Relaxed structures from a DFT study of these cases:
- an O vacancy with added NH near the interface of amorphous La2O3 on amorphous SiO2
- an O vacancy near the interface of amorphous La2O3 on amorphous SiO2

They can include metastable forms and reference structures, such as a clean host or a free molecule. Learned potentials proposed many of the starting structures, and made any amorphous part.

A periodic cell (HLa36NO123Si35, charge +4), relaxed in r2SCAN:
196
Lattice="11 0 0 0 11 0 0 0 26.0342" pbc="T T T"
La 1.351 0.891 0.315
O 4.698 5.848 0.251
O 0.918 8.227 0.299
O 5.805 8.195 0.265
O 2.786 3.408 0.65
O 7.444 10.915 0.575
La 8.774 3.016 0.729
O 9.999 0.494 0.801
La 10.313 6.487 0.803
O 0.202 3.388 0.91
O 3.021 10.461 0.976
La 2.782 7.156 1.307
O 6.009 3.3 1.446
O 8.727 4.982 2.166
La 7.291 9.061 2.361
O 5.375 10.672 2.366
O 0.92 6.16 2.497
O 9.535 8.323 2.511
La 6.293 5.382 2.586
O 1.351 1.054 2.886
O 8.558 2.059 2.909
La 2.303 4.017 2.993
La 10.149 0.121 3.246
La 6.335 1.673 3.187
O 3.958 5.687 3.155
O 2.679 8.364 3.314
La 3.146 10.594 3.299
O 6.333 7.544 3.89
La 0.132 7.598 4.174
La 9.382 4.087 4.253
O 6.809 4.017 4.376
O 8.026 10.211 4.38
O 3.523 2.725 4.529
O 0.841 4.141 4.864
La 4.062 7.309 4.92
O 0.3 9.839 4.911
O 10.247 1.78 5.013
O 6.139 1.347 5.55
La 1.49 1.799 5.481
O 9.289 6.245 5.513
O 3.06 10.756 5.784
La 7.624 8.319 5.878
La 5.231 3.547 6.037
La 8.39 1.009 6.125
O 1.723 7.465 6.104
O 3.964 5.538 6.51
O 5.437 8.204 6.778
La 1.609 5.231 6.852
La 1.435 9.606 6.972
La 4.994 10.818 7.16
O 8.69 3.009 7.481
O 1.703 2.798 7.604
O 7.41 10.469 7.572
La 8.751 5.612 7.833
O 10.706 0.135 7.946
O 8.707 7.915 8.034
O 6.325 4.909 8.101
O 5.071 2.074 8.163
O 10.914 5.065 8.445
La 4.815 6.548 8.539
O 3.284 9.991 8.606
La 10.629 2.503 8.864
La 9.069 9.956 9.068
La 7.079 2.88 9.218
O 2.835 5.37 9.178
La 3.249 2.965 9.367
O 8.854 1.293 10.057
O 8.634 4.558 10.144
La 0.856 5.617 10.493
O 1.032 3.356 10.659
O 1.28 8.128 10.672
La 2.889 10.15 10.786
O 2.791 1.331 10.958
O 6.139 6.66 11.141
O 3.628 7.78 11.122
O 8.69 9.643 11.486
O 6.617 2.523 11.573
O 4.167 3.815 11.586
N 2.253 7.58 11.566
La 6.507 8.703 11.897
La 8.048 5.258 12.142
O 5.023 10.58 12.206
La 8.599 1.164 12.274
Si 5.425 3.188 12.431
H 2.145 8.193 12.397
La 1.987 2.564 12.655
La 4.261 6.022 12.738
O 10.517 6.208 12.678
O 0.021 1.384 13.045
La 10.205 8.715 13.005
O 1.48 9.714 13.034
O 1.805 4.964 13.109
O 5.981 4.483 13.228
O 8.88 3.318 13.298
O 4.723 2.045 13.375
O 8.123 7.615 13.451
Si 4.857 0.427 13.573
Si 0.495 5.588 13.836
O 5.653 7.677 13.927
O 3.41 0.123 14.244
O 9.557 10.639 14.153
Si 2.108 10.176 14.449
O 6.185 0.163 14.492
Si 10.662 0.764 14.521
Si 7.073 7.68 14.723
Si 9.454 3.46 14.803
O 10.711 4.516 14.764
O 0.951 6.878 14.781
O 0.994 0.101 15.216
O 2.601 8.84 15.226
O 10.017 2.026 15.341
O 3.494 6.264 15.322
O 7.334 9.058 15.527
O 8.237 3.993 15.733
O 7.395 6.467 15.711
Si 2.25 7.329 15.666
Si 6.697 10.49 15.912
O 5.598 4.67 16.165
Si 7.186 5.03 16.409
Si 4.192 5.352 16.563
O 7.785 0.412 16.662
O 3.047 4.271 16.91
O 5.403 10.294 16.852
O 2.069 7.327 17.264
O 0.913 2.894 17.709
O 4.442 6.398 17.768
Si 8.251 1.129 18.044
O 7.529 5.114 17.988
O 9.857 1.326 18.096
O 7.508 2.556 18.221
Si 2.338 3.503 18.157
Si 3.307 7.425 18.341
O 3.885 8.908 18.439
Si 5.159 9.883 18.403
O 3.37 2.34 18.581
Si 10.711 2.542 18.748
O 9.704 3.807 18.937
Si 8.084 3.907 18.92
O 6.5 9.143 18.985
O 4.825 0.217 19.252
O 7.851 0.297 19.354
O 1.97 4.51 19.377
Si 3.744 1.296 19.756
O 2.825 6.942 19.776
Si 7.581 9.852 19.979
O 2.418 0.511 20.246
O 0.353 2.157 20.189
O 9.019 9.142 20.238
O 7.538 4.069 20.431
Si 2.525 5.53 20.494
Si 1.075 0.976 21.035
O 4.38 2.183 20.968
O 3.905 4.866 21.023
O 0.01 10.778 21.128
O 0.359 8.193 21.18
Si 10.254 9.37 21.291
O 6.781 10.04 21.373
O 1.522 5.912 21.72
Si 4.383 3.555 21.813
Si 7.413 3.828 22.008
Si 1.363 7.463 22.22
O 2.906 8.047 22.256
O 1.601 1.518 22.475
O 8.014 2.385 22.476
O 5.839 3.83 22.453
O 8.102 5.036 22.823
O 9.578 9.357 22.758
Si 6.335 10.027 22.884
O 3.426 3.392 23.125
O 4.79 9.633 23.195
Si 3.884 8.308 23.49
O 6.44 0.494 23.578
Si 2.423 2.207 23.673
O 0.833 7.757 23.726
O 7.201 8.963 23.742
Si 7.593 1.634 23.852
O 4.882 7.112 23.929
Si 8.788 8.689 23.963
O 9.042 7.114 24.149
Si 8.327 5.658 24.286
O 8.865 0.877 24.538
O 1.299 2.975 24.606
O 3.362 1.362 24.697
O 0.96 10.344 24.688
O 7.014 2.665 24.933
O 3.032 8.643 24.85
Si 1.328 8.825 24.893
O 6.899 5.927 25.07
O 9.247 4.832 25.284
Si 5.598 6.869 25.389
O 9.192 9.341 25.394
La 4.903 3.596 25.478
O 1.409 5.526 25.83
Si 8.875 10.879 25.855
Si 1.383 3.943 25.963
La 4.924 10.529 25.95

A periodic cell (HLa36NO123Si35, charge +4), relaxed in r2SCAN:
196
Lattice="11 0 0 0 11 0 0 0 26.0342" pbc="T T T"
O 4.734 5.895 0.323
O 0.929 8.199 0.281
O 5.84 8.233 0.265
La 1.4 0.838 0.36
O 7.486 10.977 0.583
La 8.772 3.033 0.713
O 2.833 3.336 0.733
La 10.46 6.349 0.741
O 10.034 0.553 0.792
O 0.223 3.523 0.952
O 3.047 10.339 1.005
La 2.845 7.324 1.348
O 6.126 3.354 1.502
O 8.792 5.085 2.178
O 5.419 10.783 2.331
La 7.331 9.137 2.353
O 0.995 6.23 2.506
La 6.35 5.427 2.665
O 9.586 8.652 2.693
O 1.414 1.044 2.923
O 8.686 2.193 2.888
La 2.359 4.162 3.033
O 4.013 5.778 3.212
La 10.165 0.142 3.264
La 6.498 1.651 3.294
La 3.245 10.673 3.316
O 2.688 8.461 3.38
O 6.356 7.644 3.937
La 9.459 4.094 4.214
La 0.132 7.663 4.226
O 7.936 10.542 4.231
O 6.934 4.071 4.453
O 3.537 2.888 4.629
O 0.895 4.325 4.944
O 10.308 1.916 5.022
La 4.054 7.408 4.987
O 0.148 9.89 5.094
La 1.554 1.914 5.492
O 9.288 6.57 5.612
O 6.176 1.414 5.654
O 3.081 10.803 5.77
La 7.608 8.427 5.886
La 5.317 3.619 6.134
O 1.739 7.545 6.139
La 8.537 1.015 6.231
O 4.121 5.678 6.696
O 5.351 8.451 6.726
La 1.773 5.316 6.93
La 1.426 9.737 6.995
La 5.04 10.908 7.161
O 7.542 10.387 7.481
O 1.826 2.866 7.632
O 8.789 3.039 7.558
La 8.83 5.597 7.765
O 10.624 0.217 7.88
O 6.532 4.847 8.036
O 5.226 2.128 8.246
O 7.772 7.602 8.222
O 0.032 5.12 8.408
La 5.389 6.764 8.506
O 3.085 10.873 8.704
La 10.683 2.452 8.865
La 9.14 9.888 9.211
La 7.154 2.942 9.293
La 3.217 2.255 9.429
O 2.762 6.31 9.535
O 8.901 1.286 10.036
O 8.941 4.749 10.297
O 3.97 8.127 10.365
O 0.064 8.856 10.493
La 0.429 5.518 10.588
O 1.04 3.379 10.656
N 3.151 6.995 10.694
La 2.348 9.941 10.803
H 2.276 7.437 11.059
O 2.473 1.077 11.238
O 6.074 6.448 11.228
O 8.294 9.779 11.399
O 6.5 2.344 11.539
O 4.066 3.622 11.493
La 6.267 8.679 11.806
La 8.489 1.096 12.277
La 7.966 5.297 12.271
O 4.753 10.415 12.273
Si 5.299 3.019 12.379
La 1.883 2.589 12.742
La 10.145 8.739 12.687
La 4.275 5.894 12.816
O 10.423 6.211 12.806
O 0.002 1.265 13.025
O 1.784 5.127 12.989
O 1.499 9.424 13.062
O 5.875 4.289 13.209
O 8.844 3.274 13.268
O 8.03 7.653 13.32
O 4.561 1.922 13.351
Si 4.673 0.303 13.611
Si 0.489 5.581 13.875
O 5.593 7.618 13.924
O 9.416 10.581 14.03
O 3.264 0.042 14.371
O 6.05 0.103 14.493
Si 10.572 0.622 14.47
Si 2.025 9.993 14.483
O 10.849 4.288 14.633
Si 7.054 7.685 14.645
Si 9.484 3.362 14.748
O 0.921 6.714 14.967
O 0.824 10.859 15.191
O 9.963 1.905 15.297
O 2.568 8.725 15.332
O 3.506 6.171 15.382
O 7.283 9.03 15.507
O 7.454 6.428 15.573
O 8.341 4 15.706
Si 2.244 7.213 15.764
Si 6.644 10.463 15.894
O 5.676 4.654 16.161
Si 7.268 5.032 16.365
O 7.744 0.409 16.616
Si 4.259 5.286 16.605
O 5.399 10.256 16.895
O 3.148 4.172 16.961
O 2.11 7.199 17.366
O 0.971 2.817 17.707
O 4.511 6.327 17.814
O 7.626 5.127 17.942
Si 8.251 1.116 17.994
O 9.863 1.293 18.062
O 7.542 2.562 18.19
Si 2.378 3.444 18.194
Si 3.37 7.342 18.4
Si 5.179 9.827 18.439
O 3.921 8.834 18.484
O 3.398 2.302 18.692
Si 10.744 2.485 18.726
O 9.762 3.771 18.909
Si 8.145 3.906 18.885
O 6.528 9.096 19.017
O 4.84 0.148 19.307
O 7.849 0.278 19.303
O 1.954 4.489 19.367
Si 3.773 1.226 19.832
O 2.918 6.87 19.849
Si 7.612 9.847 19.972
O 0.377 2.102 20.175
O 9.057 9.153 20.237
O 2.441 0.448 20.314
O 7.606 4.084 20.401
Si 2.521 5.463 20.52
Si 1.097 0.956 21.069
O 4.422 2.079 21.065
O 3.857 4.738 21.061
O 0.389 8.182 21.177
O 0.027 10.77 21.199
Si 10.278 9.354 21.306
O 6.839 10.062 21.379
O 1.516 5.881 21.735
Si 4.416 3.477 21.865
Si 7.452 3.855 21.979
Si 1.385 7.44 22.216
O 2.929 8.018 22.264
O 5.882 3.844 22.418
O 1.626 1.543 22.497
O 8.046 2.417 22.477
O 8.113 5.079 22.805
O 9.596 9.314 22.769
Si 6.361 10.034 22.879
O 3.522 3.318 23.227
O 4.816 9.624 23.174
Si 3.908 8.304 23.49
O 6.461 0.504 23.572
Si 2.466 2.156 23.726
O 0.847 7.74 23.721
Si 7.603 1.657 23.841
O 7.216 8.975 23.757
O 4.901 7.113 23.96
Si 8.8 8.698 23.992
O 9.044 7.125 24.22
Si 8.328 5.665 24.285
O 8.884 0.918 24.532
O 3.366 1.261 24.744
O 1.359 2.93 24.677
O 0.962 10.334 24.706
O 3.043 8.652 24.837
O 7.004 2.674 24.927
Si 1.34 8.814 24.879
O 6.902 5.91 25.085
O 9.265 4.81 25.244
Si 5.623 6.888 25.418
O 9.209 9.382 25.407
La 4.955 3.644 25.576
O 1.57 5.5 25.838
La 4.953 10.564 25.943
Si 8.911 10.925 25.852
Si 1.471 3.92 26.014

A periodic cell (HLa36NO123Si35, charge +4, net moment 2 μB), relaxed in r2SCAN:
196
Lattice="11 0 0 0 11 0 0 0 26.0342" pbc="T T T"
Si 1.197 3.973 0.07
O 5.851 8.186 0.132
O 4.482 5.944 0.157
La 1.215 0.823 0.332
O 0.801 8.231 0.282
O 7.294 0.03 0.636
La 8.668 2.976 0.746
O 9.866 0.458 0.827
O 2.675 3.757 0.772
La 10.059 6.56 0.77
O 2.907 10.378 0.93
O 0.066 3.293 1.032
La 2.5 6.907 1.147
O 5.587 3.358 1.828
O 8.753 5.047 2.108
La 7.178 8.957 2.196
O 5.274 10.354 2.308
O 0.64 6.011 2.456
O 1.207 0.829 2.719
O 9.495 8.441 2.775
O 8.545 2.221 2.904
La 3.345 3.58 3.095
La 6.29 1.319 3.217
O 2.703 7.936 3.222
La 3.027 10.37 3.241
La 6.763 5.254 3.301
La 10.082 10.996 3.251
La 10.415 3.925 3.645
O 6.344 7.555 3.825
O 3.804 1.602 3.97
La 0.354 7.534 4.162
O 7.805 10.492 4.189
O 4.551 5.078 4.525
O 1.632 3.599 4.635
O 0.677 9.921 4.844
O 10.433 1.768 4.966
La 4.152 7.49 5.059
O 7.541 4.985 5.343
O 10.594 5.556 5.327
La 1.632 1.428 5.426
O 6.467 2.073 5.361
La 7.639 8.599 5.761
O 3.532 9.877 5.788
La 8.437 1.288 6.098
O 2.008 7.274 6.099
La 5.617 3.927 6.433
La 1.705 4.979 6.64
O 5.613 8.059 6.903
La 1.512 9.402 7.003
La 9.031 5.5 7.168
O 9.19 7.956 7.294
O 7.531 10.414 7.31
O 1.856 2.591 7.449
O 8.876 3.021 7.618
La 5.056 10.434 7.609
O 10.746 0.046 7.825
O 3.829 4.936 7.923
O 6.772 5.112 8.204
O 5.431 2.131 8.293
O 0.08 4.921 8.283
O 2.911 10.502 8.539
La 10.848 2.29 8.772
La 5.208 6.685 8.886
La 9.181 9.826 8.938
La 3.417 2.79 9.236
La 7.358 3.103 9.394
O 2.429 7.463 9.564
O 5.206 9.126 9.736
O 9.001 1.333 10.005
H 0.694 8.212 10.039
O 10.791 8.236 10.374
O 1.144 3.388 10.525
O 8.961 4.781 10.507
La 0.183 5.473 10.512
N 2.85 7.01 10.652
La 3.122 10.07 10.767
O 2.874 1.234 10.954
O 5.982 6.554 11.206
O 8.56 9.759 11.349
O 4.174 3.829 11.482
O 6.636 2.588 11.646
La 6.457 8.822 11.723
La 8.614 1.149 12.209
O 5.017 10.591 12.332
Si 5.362 3.203 12.421
La 2.002 2.579 12.537
La 7.958 5.327 12.457
La 4.203 6.044 12.81
O 10.41 6.192 12.83
La 10.19 8.732 12.762
O 1.601 9.549 12.839
O 0.07 1.36 13.011
O 1.77 5.04 13.032
O 4.61 2.072 13.342
O 8.906 3.305 13.323
O 5.83 4.471 13.321
O 8.095 7.711 13.407
Si 4.772 0.471 13.654
Si 0.492 5.57 13.888
O 5.604 7.672 13.874
O 9.467 10.652 13.987
O 3.294 0.143 14.24
Si 2.087 10.047 14.302
Si 10.633 0.685 14.44
O 6.056 0.299 14.636
Si 7.023 7.743 14.659
Si 9.509 3.397 14.818
O 10.814 4.394 14.782
O 0.954 6.803 14.871
O 2.654 8.759 15.121
O 0.874 10.831 15.081
O 10.029 1.933 15.327
O 3.512 6.205 15.374
O 7.199 9.094 15.526
O 7.386 6.465 15.588
O 8.306 4.027 15.727
Si 2.272 7.296 15.677
Si 6.621 10.534 15.97
O 5.646 4.669 16.234
Si 7.237 5.066 16.39
Si 4.222 5.317 16.621
O 7.778 0.403 16.688
O 3.096 4.213 16.975
O 5.368 10.358 16.968
O 2.091 7.361 17.271
O 0.915 2.838 17.748
O 4.435 6.377 17.825
Si 8.23 1.165 18.043
O 7.61 5.183 17.967
O 9.837 1.324 18.146
O 7.522 2.617 18.161
Si 2.328 3.475 18.2
Si 3.3 7.417 18.372
O 3.876 8.894 18.515
Si 5.118 9.904 18.497
O 3.335 2.327 18.711
Si 10.704 2.533 18.791
Si 8.102 3.946 18.9
O 9.718 3.817 18.964
O 6.468 9.176 19.072
O 4.754 0.2 19.393
O 7.768 0.387 19.369
O 1.895 4.514 19.371
O 2.771 6.931 19.792
Si 3.678 1.282 19.89
Si 7.523 9.957 20.03
O 0.316 2.165 20.254
O 8.954 9.261 20.327
O 2.35 0.501 20.386
O 7.514 4.057 20.408
Si 2.425 5.528 20.5
O 4.285 2.171 21.119
O 3.769 4.848 21.089
Si 1.019 1.018 21.159
O 0.255 8.244 21.197
O 10.938 10.842 21.328
Si 10.175 9.43 21.394
O 6.711 10.207 21.407
O 1.389 5.921 21.694
Si 4.298 3.579 21.904
Si 7.345 3.849 21.985
Si 1.249 7.465 22.204
O 2.785 8.061 22.225
O 5.781 3.904 22.438
O 7.887 2.405 22.53
O 1.557 1.614 22.581
O 8.068 5.05 22.789
O 9.499 9.321 22.861
Si 6.195 10.102 22.885
O 4.649 9.678 23.151
O 3.401 3.45 23.273
Si 3.781 8.322 23.439
O 6.272 0.541 23.643
O 0.732 7.715 23.724
O 7.058 9.015 23.712
Si 2.372 2.275 23.802
O 4.814 7.149 23.841
Si 7.44 1.667 23.9
Si 8.613 8.696 24.014
Si 8.175 5.616 24.286
O 8.818 7.12 24.26
O 8.714 0.886 24.568
O 0.848 10.316 24.647
O 3.296 1.424 24.839
O 1.233 2.982 24.762
O 2.93 8.603 24.819
Si 1.227 8.806 24.863
O 6.878 2.679 25.016
O 6.69 5.786 24.995
O 9.092 4.812 25.3
Si 5.491 6.867 25.314
O 8.956 9.338 25.48
La 4.838 3.67 25.637
O 1.004 5.522 25.796
La 4.784 10.473 25.921
Si 8.708 10.908 25.894

A periodic cell (HLa36NO123Si35, charge +2), relaxed in r2SCAN:
196
Lattice="11 0 0 0 11 0 0 0 26.0342" pbc="T T T"
Si 1.187 3.959 0.128
O 4.392 5.947 0.085
O 5.777 8.191 0.082
O 0.769 8.195 0.29
La 1.162 0.804 0.388
O 7.239 0.063 0.662
O 9.844 0.371 0.839
La 8.631 2.987 0.769
O 2.642 3.724 0.875
La 10.007 6.559 0.903
O 0.034 3.256 1.038
O 2.824 10.355 0.981
La 2.46 6.89 1.225
O 5.581 3.284 1.81
O 8.714 4.991 2.219
La 7.085 8.899 2.226
O 5.207 10.313 2.285
O 0.596 5.98 2.531
O 1.155 0.82 2.781
O 8.62 2.097 2.817
O 9.437 8.351 2.763
La 6.311 1.301 3.15
La 3.338 3.441 3.233
O 2.612 7.941 3.265
La 2.971 10.384 3.333
La 10.005 10.928 3.28
La 6.821 5.145 3.611
La 10.467 3.834 3.671
O 6.21 7.484 3.736
O 3.975 1.485 3.996
O 7.701 10.47 4.161
La 0.281 7.482 4.287
O 4.419 5.065 4.603
O 1.59 3.421 4.716
O 0.582 9.854 4.927
O 10.279 1.708 4.99
O 6.735 2.784 4.98
La 4.09 7.465 5.073
O 10.541 5.434 5.389
La 1.356 1.272 5.695
O 7.444 5.771 5.656
La 7.569 8.417 5.818
O 3.425 9.812 5.828
La 8.293 1.375 6.1
O 1.95 7.225 6.124
La 5.556 4.068 6.578
La 1.686 4.91 6.668
O 5.522 8.052 6.918
La 1.529 9.306 7.15
O 9.235 7.989 7.332
O 7.519 10.433 7.264
La 9.017 5.569 7.452
O 1.696 2.586 7.553
O 8.811 3.078 7.571
La 5.054 10.356 7.642
O 10.793 0.211 7.691
O 5.442 2.037 8.036
O 3.725 4.798 7.976
O 0.178 5.029 8.411
O 6.66 5.072 8.359
O 2.919 10.617 8.541
La 10.74 2.555 8.943
La 9.272 9.963 8.869
La 4.962 6.694 9.056
La 3.368 2.475 9.21
La 7.264 3.018 9.385
O 2.54 7.497 9.556
O 5.225 9.15 9.725
O 8.989 1.274 9.947
H 0.95 8.275 9.927
O 8.936 4.47 10.315
O 0.13 8.683 10.266
O 1.369 3.424 10.518
La 1.009 5.681 10.512
La 3.039 9.811 10.777
N 3.112 7.045 10.854
O 2.853 1.082 11.014
O 6.215 6.577 11.144
O 8.635 9.757 11.299
O 4.279 3.695 11.359
O 6.634 2.323 11.6
La 6.504 8.832 11.686
La 8.668 1.132 12.181
La 8.126 5.327 12.188
Si 5.446 3.12 12.351
O 4.951 10.485 12.373
La 2.126 2.499 12.545
La 4.293 6.055 12.643
O 10.626 6.23 12.601
La 10.292 8.766 12.651
O 1.595 9.641 12.947
O 0.099 1.427 13.005
O 1.869 4.965 13.044
O 5.996 4.42 13.133
O 4.661 2.046 13.337
O 8.856 3.293 13.283
O 8.229 7.682 13.38
Si 4.797 0.436 13.649
Si 0.56 5.578 13.78
O 5.71 7.673 13.822
O 9.561 10.658 13.973
O 3.356 0.172 14.353
Si 10.675 0.742 14.431
Si 2.109 10.122 14.395
O 6.118 0.278 14.599
Si 7.127 7.725 14.597
O 10.743 4.489 14.67
Si 9.486 3.434 14.753
O 0.994 6.811 14.789
O 2.62 8.816 15.225
O 0.929 10.979 15.154
O 10.039 1.993 15.3
O 3.538 6.245 15.337
O 7.294 9.085 15.477
O 7.44 6.492 15.607
Si 2.279 7.302 15.644
O 8.315 4.022 15.728
Si 6.693 10.509 15.919
O 5.659 4.69 16.165
Si 7.251 5.079 16.353
O 7.833 0.402 16.646
Si 4.236 5.337 16.558
O 3.117 4.22 16.929
O 5.453 10.329 16.941
O 2.083 7.287 17.251
O 0.922 2.859 17.729
O 4.452 6.364 17.796
Si 8.25 1.159 18.009
O 7.583 5.168 17.951
O 9.855 1.325 18.153
O 7.534 2.604 18.15
Si 2.335 3.511 18.16
Si 3.307 7.398 18.328
O 3.864 8.891 18.421
Si 5.112 9.895 18.453
O 3.323 2.361 18.709
Si 10.713 2.552 18.773
O 9.721 3.832 18.931
Si 8.101 3.943 18.879
O 6.42 9.165 19.122
O 4.707 0.199 19.325
O 7.759 0.366 19.314
O 1.894 4.571 19.312
O 2.827 6.947 19.781
Si 3.66 1.288 19.864
Si 7.477 9.982 20.046
O 0.321 2.201 20.247
O 2.329 0.52 20.376
O 7.549 4.044 20.404
O 8.897 9.278 20.379
Si 2.421 5.551 20.473
O 4.287 2.152 21.1
O 3.718 4.815 21.092
Si 1.003 1.043 21.159
O 0.206 8.273 21.206
O 10.907 10.875 21.312
Si 10.137 9.466 21.422
O 6.663 10.325 21.401
O 1.365 5.957 21.646
Si 4.285 3.556 21.899
Si 7.345 3.832 21.98
Si 1.214 7.488 22.197
O 2.736 8.108 22.203
O 5.773 3.914 22.384
O 7.854 2.375 22.525
O 1.534 1.621 22.591
O 8.072 5.008 22.816
O 9.489 9.374 22.899
Si 6.148 10.136 22.879
O 4.602 9.708 23.117
O 3.412 3.404 23.276
Si 3.736 8.356 23.42
O 7.018 9.004 23.629
O 6.239 0.545 23.685
O 0.71 7.702 23.722
Si 2.358 2.26 23.829
O 4.764 7.17 23.786
Si 7.406 1.676 23.921
Si 8.561 8.705 24.002
O 8.78 7.13 24.2
Si 8.137 5.632 24.299
O 8.676 0.9 24.604
O 0.798 10.297 24.67
O 1.248 3 24.79
O 2.897 8.624 24.806
O 3.258 1.389 24.863
Si 1.191 8.789 24.882
O 6.849 2.724 24.997
O 6.633 5.808 24.954
Si 5.418 6.872 25.269
O 9.035 4.872 25.362
O 8.841 9.33 25.481
La 4.802 3.661 25.721
O 0.982 5.507 25.87
Si 8.648 10.901 25.922
La 4.705 10.452 25.973

A periodic cell (HLa36NO123Si35, charge +3, net moment 1 μB), relaxed in r2SCAN:
196
Lattice="11 0 0 0 11 0 0 0 26.0342" pbc="T T T"
Si 1.202 3.963 0.102
O 4.436 5.945 0.109
O 5.808 8.195 0.089
O 0.781 8.207 0.29
La 1.191 0.814 0.362
O 7.277 0.066 0.655
O 9.873 0.388 0.831
La 8.652 2.977 0.755
O 2.667 3.74 0.831
La 10.031 6.554 0.849
O 2.862 10.362 0.947
O 0.057 3.269 1.033
La 2.481 6.892 1.186
O 5.609 3.3 1.798
O 8.739 5 2.19
La 7.125 8.926 2.194
O 5.24 10.343 2.273
O 0.616 5.989 2.494
O 1.194 0.831 2.765
O 8.65 2.115 2.837
O 9.451 8.373 2.78
La 6.331 1.316 3.149
La 3.404 3.501 3.163
O 2.649 7.932 3.242
La 3.019 10.364 3.271
La 10.047 10.954 3.272
La 6.833 5.2 3.529
La 10.494 3.845 3.634
O 6.245 7.523 3.733
O 3.919 1.523 4.003
La 0.308 7.489 4.232
O 7.736 10.495 4.174
O 1.649 3.49 4.642
O 4.48 5.082 4.585
O 0.634 9.88 4.88
O 10.38 1.724 5.009
O 6.739 2.689 5.023
La 4.111 7.482 5.064
O 10.586 5.456 5.355
La 1.555 1.332 5.513
O 7.468 5.699 5.598
La 7.598 8.461 5.775
O 3.479 9.835 5.792
La 8.354 1.354 6.077
O 1.974 7.24 6.114
La 5.639 4.082 6.538
La 1.742 4.923 6.625
O 5.555 8.043 6.931
La 1.475 9.35 7.069
La 9.09 5.582 7.346
O 9.273 8.008 7.269
O 7.507 10.425 7.252
O 1.845 2.554 7.464
O 8.854 3.075 7.572
La 5.042 10.348 7.618
O 10.769 0.13 7.771
O 3.806 4.877 7.957
O 5.512 2.144 8.125
O 0.193 4.932 8.316
O 6.746 5.149 8.348
O 2.903 10.508 8.522
La 10.837 2.383 8.795
La 9.197 9.921 8.903
La 5.088 6.694 8.997
La 3.443 2.628 9.215
La 7.375 3.112 9.392
O 2.323 7.447 9.724
O 5.205 9.115 9.72
O 9.02 1.323 9.961
H 0.743 8.229 10.031
O 10.863 8.505 10.327
O 9.094 4.724 10.402
O 1.285 3.373 10.49
La 0.582 5.535 10.515
La 3.067 9.891 10.753
O 2.894 1.129 10.947
N 2.921 7.019 10.854
O 6.092 6.553 11.174
O 8.549 9.789 11.336
O 4.23 3.758 11.414
O 6.652 2.473 11.597
La 6.458 8.818 11.725
La 8.649 1.147 12.186
La 8.07 5.346 12.293
Si 5.419 3.166 12.374
O 4.957 10.516 12.35
La 2.085 2.497 12.52
La 4.22 6.027 12.741
O 10.519 6.217 12.728
La 10.216 8.755 12.709
O 1.578 9.595 12.892
O 0.084 1.396 13.011
O 1.784 4.933 13.081
O 5.92 4.451 13.216
O 4.655 2.05 13.319
O 8.876 3.311 13.302
O 8.143 7.686 13.391
Si 4.773 0.445 13.642
Si 0.507 5.562 13.86
O 5.639 7.657 13.856
O 9.503 10.666 13.979
O 3.3 0.179 14.279
Si 2.083 10.091 14.344
Si 10.645 0.721 14.438
O 6.067 0.266 14.615
Si 7.059 7.716 14.632
Si 9.469 3.42 14.796
O 10.719 4.481 14.78
O 0.977 6.812 14.826
O 0.889 10.906 15.122
O 2.636 8.8 15.17
O 10.024 1.969 15.312
O 3.517 6.232 15.357
O 7.237 9.075 15.5
O 7.406 6.463 15.601
O 8.263 3.987 15.737
Si 2.271 7.311 15.66
Si 6.645 10.507 15.942
O 5.627 4.676 16.201
Si 7.22 5.058 16.373
Si 4.21 5.332 16.594
O 7.791 0.396 16.66
O 3.083 4.228 16.957
O 5.402 10.327 16.957
O 2.077 7.337 17.26
O 0.908 2.847 17.74
O 4.429 6.375 17.815
Si 8.23 1.153 18.019
O 7.574 5.164 17.962
O 9.836 1.321 18.139
O 7.512 2.598 18.163
Si 2.318 3.492 18.184
Si 3.288 7.412 18.355
O 3.856 8.895 18.483
Si 5.107 9.895 18.481
O 3.323 2.344 18.703
Si 10.695 2.537 18.78
O 9.704 3.817 18.946
Si 8.086 3.935 18.89
O 6.433 9.161 19.107
O 7.764 0.361 19.333
O 4.729 0.203 19.357
O 1.884 4.532 19.356
O 2.778 6.936 19.787
Si 3.666 1.288 19.872
Si 7.493 9.961 20.04
O 0.304 2.174 20.248
O 2.337 0.514 20.38
O 7.522 4.045 20.409
O 8.916 9.259 20.364
Si 2.417 5.536 20.492
O 4.285 2.167 21.104
O 3.747 4.838 21.09
Si 1.006 1.028 21.156
O 0.22 8.247 21.206
O 10.923 10.849 21.317
Si 10.152 9.442 21.412
O 6.68 10.278 21.403
O 1.376 5.933 21.682
Si 4.291 3.57 21.899
Si 7.343 3.832 21.985
Si 1.226 7.472 22.205
O 2.752 8.089 22.212
O 5.775 3.906 22.418
O 7.866 2.376 22.522
O 1.538 1.617 22.584
O 8.077 5.013 22.808
O 9.498 9.352 22.889
Si 6.171 10.109 22.88
O 4.623 9.691 23.135
O 3.402 3.427 23.27
Si 3.753 8.337 23.427
O 7.036 8.985 23.649
O 6.267 0.524 23.679
O 0.718 7.706 23.728
Si 2.364 2.265 23.811
O 4.782 7.155 23.802
Si 7.429 1.663 23.911
Si 8.584 8.692 24.005
O 8.808 7.119 24.227
Si 8.158 5.621 24.294
O 8.707 0.896 24.59
O 0.822 10.304 24.665
O 3.279 1.402 24.843
O 1.246 2.989 24.779
O 2.911 8.611 24.813
Si 1.206 8.794 24.877
O 6.867 2.7 24.999
O 6.66 5.8 24.965
O 9.059 4.844 25.343
Si 5.451 6.871 25.28
O 8.877 9.329 25.481
La 4.828 3.668 25.666
O 0.995 5.511 25.836
La 4.74 10.467 25.933
Si 8.684 10.902 25.91
